Simulation summary

Within HSE06, K2Be2Si3O9 in #14 is found to have a calculated Eg^dir of 6.71 eV and a calculated band gap with SOC of 6.67 eV.